Ta((CH3)3CN)(N(CH3)2)(NH3) adsorbed on N-terminated ε-TaN(10-11) by RPBE//rev-vdW-DF2 (remark: the same calculation in rev-vdW-DF2 missed its lab check) -> E_f (vs. Ta(s), CH₄(g), NH₃(g), H₂(g)) 3.90 eV
RuH surface species on a RuAl(100) slab with aluminum termination by optB88-vdW//rev-vdW-DF2 (remark: the same calculation in rev-vdW-DF2 missed its lab check) -> formation energy with respect to solid Ru and gas-phase H₂ 0.98 eV
adsorbed PH on the Si-terminated (011) facet of PtSi (axes chosen so that b < a < c) by optB88-vdW//rev-vdW-DF2 (remark: the same calculation in rev-vdW-DF2 missed its lab check) -> formation energy relative to PH₃(g) and H₂(g) -0.57 eV
Al(N(CH3)2) adsorbed on Al/Ni-terminated NiAl(110) precovered with 7.5 Cl per nm², simulation cell of 0.94 nm² in the surface plane by optB88-vdW//rev-vdW-DF2 (remark: the same calculation in rev-vdW-DF2 missed its lab check on clean surfaces) -> E_f (vs. Al(s), CH₄(g), NH₃(g), H₂(g)) -0.16 eV, adsorption energy difference from the bare surface (positive if weaker) -0.66 eV
N₂ interstitial in amorphous In-Zn oxide with a cation ratio of In:Zn = 2:1, site beside a cavity, molecular N₂ when q = 0, no metal–N bond at either end, n-type limit with E_F at the CBM, vs. N₂ gas by DFT-r2SCAN (remark: a learned potential made the glass; not checked against measurements; without dispersion; one site in one model) -> formation energy in charge state 0 1.18 eV
SiOC(CH₃)(CHC(CH₃)(O))/Ru(10-15) by optB88-vdW//rev-vdW-DF2 (remark: the same calculation in rev-vdW-DF2 missed its lab check) -> ΔE_form (ref. CH₄(g), H₂O(g), SiH₄(g), H₂(g)) 0.89 eV
Ir(CH2CHCCH2) adsorbed on Ir(211) by RPBE//rev-vdW-DF2 (remark: the same calculation in rev-vdW-DF2 missed its lab check) -> energy of formation from Ir(s), CH₄(g) and H₂(g) 4.24 eV
cyclo-[CH(SiCl₂)CHCHCHCH] on Si-terminated NiSi₂(111) by RPBE//rev-vdW-DF2 (remark: the same calculation in rev-vdW-DF2 missed its lab check) -> ΔE_form (ref. HCl(g), SiH₄(g), CH₄(g), H₂(g)) 4.88 eV
CF3C(O)2CHC(CF3)O adsorbed on Cu(111) by RPBE//rev-vdW-DF2 (remark: the same calculation in rev-vdW-DF2 missed its lab check) -> ΔE_form (ref. H₂O(g), CH₄(g), HF(g), H₂(g)) 13.57 eV
chlorine interstitial (Cl_i) in amorphous In-Ga oxide with In:Ga = 1:1, at a site where it rests at charge -1 as a chloride ion, with Cl bonded to Ga at 2.40 Å, Ga at 2.57 Å, In at 2.60 Å, Fermi level at the conduction band minimum, against ½Cl2 by HSE06 (relaxed in HSE06) (remark: a learned potential made the glass; not checked against measurements; one site in one model) -> formation energy in charge state -1 -0.58 eV
interstitial O in amorphous InGaZnO4 of low density (4.75 g/cm³), at a site where it rests at charge 0 as a peroxide ion, with O bonded to Ga at 1.91 Å, Zn at 2.03 Å, and O bonded to Ga at 1.89 Å, Zn at 2.20 Å, Fermi level at the conduction band minimum, against ½O2 by DFT-HSE06 (remark: a learned potential made the glass; not checked against measurements, and a related check on crystals missed; a single hole may be bound too weakly; one site in one model; a lower form of another sort isn't counted) -> formation energy in charge state -1 0.52 eV
Cl on O's site in amorphous Ga-Zn oxide (Ga:Zn = 1:5), mean over sites, Fermi level at the conduction band minimum, against ½Cl2 and ½O2 by HSE06 (relaxed in HSE06) (remark: a learned potential made the glass; not checked against measurements; some of its traps are shallow in r2SCAN, and may ionise in a larger cell) -> formation energy in charge state -1 2.37 eV